DFT results

PBEsol gives TiO₂ in the rutile structure with Al on 1 of the Ti sites and H on 1 of the interstitial sites in 8 formula units (pseudomorphic (101) film on IrO₂, lowest-energy arrangement identified, space group P1, parent rutile axes, single-domain constant-strain response at 0 K) (remark: the same calculation in r2SCAN+rVV10 missed its lab check; for one orientation of the dopants; the cell is polar, so this may be a frozen ferroelectric's response; r2SCAN+rVV10 missed a lab check of how strain shifts anatase's soft mode; undoped rutile TiO2 comes out much too soft) a polarization induced by 1 MV/cm (normal to the film, in the softer sense) of 15.52 μC/cm² and an energy density stored at 1 MV/cm (normal to the film, in the softer sense) of 6.45 J/cm³. r2SCAN+rVV10 predicts that HfO₂ (polar orthorhombic, No. 29) doped with Gd and Nb on 6.25% and 6.25% of the cation sites respectively (cell and ions relaxed to zero stress, single Hf₂₈Gd₂Nb₂O₆₄ SQS cell, single-domain state, 1 along the long axis, 3 along P measured from the fluorite phase) has a clamped-ion piezoelectric constant e33 of 0.63 C/m², an internal-strain part of the piezoelectric constant e33 of -2.14 C/m² and a clamped-ion elastic constant C33 of 446 GPa. rev-vdW-DF2 predicts that the reaction Ni(CH2CHCH2)(Cp)* → Ni(Cp)* + CH2CHCH2* on Ni/Si-terminated NiSi(111) (remark: this method missed its lab check) has an activation barrier from the adsorbed reactant of 0.48 eV and an energy of the transition state relative to the gas-phase reactant of -1.44 eV. ωB97M-V//ωB97X-D3(BJ) predicts that the gas-phase dissociation MgCp(NHMe)⁻ → MgCp⁻ + NHMe (remark: not checked against measurements; the ion is at best metastable) has a dissociation energy at 0 K of 2.08 eV. HSE06 ΔSCF on r2SCAN geometries gives an In atom (with a share of the trapped electrons; neighbours O at 2.11, 2.11, 2.26 and 2.42 Å; nearest metal Ga at 2.74 Å; 1.66 Å from the defect) at an O vacancy holding one H (charge -1; as H on metal; the missing O was bonded to 3 In and 1 Ga; nearest metals Ga at 1.3 Å, In at 1.7 Å, In at 2.6 Å, In at 2.6 Å and In at 3.7 Å) in a-InGaO (In:Ga = 3:1) (remark: not checked against measurements; a learned potential made the glass; metals trap two of the electrons, and in HSE06 such forms are almost never as stable as charge +1; without the cell's charged background, about 0.2 eV higher per unit of positive charge) a core-level In 3d binding-energy shift (relative to its element's mean in the defect-free film) of -0.70 eV. LDA gives wurtzite AlN with Zn on 8.33% of the cation sites and Si on 8.33% of the cation sites (stress-free, one quasi-random Al40Zn4Si4N48 cell, single domain) (remark: the same calculation in r2SCAN+rVV10 missed its lab check) a piezoelectric constant d33 of 5.6 pm/V, a piezoelectric constant d31 of -2.4 pm/V, a piezoelectric constant d15 of -3.3 pm/V and a piezoelectric constant d33,f of a clamped film (along c) of 4.16 pm/V. PBEsol on HSE06 geometries gives an interstitial Ru atom in monoclinic HfO₂ in No. 14 (charge +1, spin 1/2, about Ci symmetry, nucleus: Hf with 7 O at 2.03 to 2.28 Å, 3.3 Å from the atom with the most spin, mean of 2 alike) (remark: hardly checked against measurements for such a metal; the isotropic part lacks core polarization) an isotropic ¹⁷⁷Hf hyperfine coupling a of 0.36 MHz and an axial ¹⁷⁷Hf hyperfine coupling b (A∥ = a + 2b) of -0.09 MHz. PBEsol ΔSCF on r2SCAN geometries gives an Al atom (bonded to 4 O at 1.69 to 1.81 Å; 5.4 Å into the amorphous Al2O3 from the electrode's outer plane) in a stack of W(110)/a-Al₂O₃/W(110) stack with 6.2 extra O atoms per nm² (remark: atoms' shifts narrowly missed their lab check; one small model of the interface; the stack has a lower, rebuilt form; the shift's zero is unsure by a few tenths of an eV; the frozen core made Al's shifts 12% off in test molecules) a core-level Al 2p binding-energy shift (relative to the mean line 3 to 5.5 Å from the metal in the amorphous Al2O3) of -0.47 eV, an initial-state part of the Al 2p shift (relative to the mean line 3 to 5.5 Å from the metal in the amorphous Al2O3) of -0.71 eV and a final-state (screening) part of the Al 2p shift (relative to the mean line 3 to 5.5 Å from the metal in the amorphous Al2O3) of 0.24 eV. r2SCAN+rVV10 on rescaled r2SCAN geometries predicts that F migration by the interstitial mechanism in Ni2Si in Pnma (remark: not checked against measurements) has a migration barrier for diffusion in three dimensions (without zero-point energy) of 0.76 eV and a migration barrier for diffusion in three dimensions (with zero-point energy from r2SCAN) of 0.73 eV. rev-vdW-DF2 predicts that subsurface interstitial N under the Al-terminated θ-CuAl2(001) surface (the most weakly bound atom of an adsorbed layer of 9.6 N atoms/nm² (7 per cell), with the others left on the surface, most stable site 2.15 to 4.3 Å deep) (remark: the layer reconstructs the surface, and other reconstructions may be lower; a whole plane shifted sideways, so it may depend on the slab's size; metastable, as a structure with another adatom moved lies lower) has a height of N above the clean surface's top atoms of -3.59 Å, a distance from N to the nearest Al of 1.87 Å, a distance from N to the nearest other N of the layer of 4.83 Å and a Bader charge of N of -2.39 e. ωB97M-V/SMD//B3LYP-D4 gives the first intermediate in the aqueous cleavage of the Si-O bond of Si(OH)3-OSi(OH)3 (a cluster model of SiO2) by water (helped by acetic acid) (3 further explicit waters, etchant at 1 mol/L, associative path; at this point: adduct) a Si-O Wiberg bond order (bond to the leaving group) of 0.49, an intrinsic atomic orbital charge on the central Si of 1.87 e and an intrinsic atomic orbital charge on the leaving O of -1.00 e. HSE06 gives near-interfacial V_O defect with one N atom added, a-HfO₂ on a-InGa₃Zn₂O₈ (0.1 Å from interface 2 on the amorphous HfO₂ side) (remark: one site in one model; its depth differs with its charge; this method missed its lab check) an isotropic N-14 hyperfine coupling of the atom with the most spin (charge state +4) of 44.3 MHz. r2SCAN+rVV10 predicts that GeMe4 adsorbed on hydroxylated α-Al2O3(0001), with 15.3 bridging OH per nm² (undissociated, 0.73 molecules/nm²) has a deformation energy of the surface of 0.00 eV, a deformation energy of the adsorbate of 0.03 eV, an interaction energy of the deformed adsorbate and surface of -0.48 eV and a nonlocal dispersion term of the adsorption energy of -0.30 eV. RPBE + defect scattering theory gives B at a substitutional site in Mo in No. 229 a residual resistivity in the dilute limit of 6.40 μΩ cm per at.%. ωB97X-D3(BJ) gives gaseous N(OH)⁻ (doublet, anion of: hydroxonitrogen) (remark: more diffuse functions might bind the anion more; the ion is at best metastable) a zero-point energy of 0.357 eV. ωB97M-V/C-PCM//B3LYP-D4 predicts that the aqueous cleavage of the Ti-O bond of Ti(OH)3-OTi(OH)3 (a cluster model of TiO2) by NH3 (3 further explicit waters, etchant at 1 mol/L, a path on which the metal first binds the new group) (remark: this method missed its lab check; the metal has fewer neighbors than in many solids, so may react far more easily than its film; the metal may hold too few waters; ωB97M-V's barriers on metals are below measured ones; forms with a further bridge, which can be much lower, were left out) has a Gibbs energy barrier at 25 °C (largest rise from the reactants or any minimum reached first) of 57.0 kJ/mol and a log10 of the Eyring rate per bond in s⁻¹ (25 °C, 1 mol/L of etchant) of 2.8. HSE06 on r2SCAN geometries predicts that a Zn atom (bonded to 4 O; 3.75 Å from the defect) at an O vacancy holding one H (charge -1; as H on metal; the missing O was bonded to 4 Zn; nearest metals Zn at 1.4 Å, Zn at 1.6 Å, Zn at 1.8 Å, Zn at 2.2 Å and Zn at 3.6 Å) in a-GaZnO (Ga:Zn = 1:5) (remark: such values missed their lab check; a learned potential made the glass; metals trap two of the electrons, and in HSE06 such forms are almost never as stable as charge +1; the sign means little, as η is near 1) has a quadrupole coupling C_Q of ⁶⁷Zn of 26.1 MHz. r²SCAN gives substitutional Mg on the W site in amorphous W₂N (average over sites) (remark: not checked against measurements; a learned potential made the glass) a substitution energy (against bulk Mg and bulk W) of 0.50 eV. LAK on r2SCAN geometries gives an O atom (bonded to 2 In and 3 Zn at 1.96 to 2.45 Å) in a-InZnO (In:Zn = 1:1) (sample 1, generated by quenching, no defect introduced) (remark: such values missed their lab check; a learned potential made the glass) a quadrupole coupling C_Q of ¹⁷O of 1.23 MHz. HSE06 ΔSCF on r2SCAN+rVV10 geometries gives a C atom (bonded to H, N and C; one of 2 alike) of intact adsorbed pyridine on hydroxylated monoclinic ZrO₂(1̄11) surface (4.5 bridging OH/nm²) (adsorbate coverage of 0.75 per nm²) (remark: not checked against measurements) a core-level C 1s binding-energy shift (relative to C bonded to H, N and C in gaseous pyridine) of -0.58 eV. DD-RSH-CAM predicts that Pd incorporated on the Si sublattice in sinoite (Si₂ON₂) (remark: less sure for a partly filled d or f shell; the carriers may be the host's own; a charge may not be stable; the host's gap may be too wide) has a transition level above valence band (+2/+1) of 0.79 eV and a transition level below conduction band (+2/+1) of 7.32 eV. optB88-vdW//rev-vdW-DF2 gives the elementary step Mo(NH₃)I* → Mo(NH₃)* + I* on β-Mo₂N(001) (Mo/N termination) (remark: this method puts whole depositions too far uphill) a reaction energy (each species adsorbed separately) of -0.19 eV. ωB97M-V/C-PCM//B3LYP-D4 gives the aqueous cleavage of the Si-N bond of Si(OH)2-NH in the ring Si(OH)2NH(SiH2NH)2 (a cluster model of silicon nitride) by HF with H3O⁺ (explicit solvation by 3 extra waters, 1 molar etchant in preassociated form, associative channel) (remark: this method missed its lab check; no saddle was found, so a constrained structure stands in for it) a Gibbs energy of the third transition state relative to the separated reactants (Si-N breaks, 25 °C) of -30.7 kJ/mol. PBEsol on r2SCAN geometries gives slip by 1/2[1-10] on (111) in ZnTe in F-43m (in the shuffle set, with 10×10²⁰ free electrons per cm³) (remark: not checked against measurements) a unstable stacking fault energy (also relaxed sideways) of 356 mJ/m².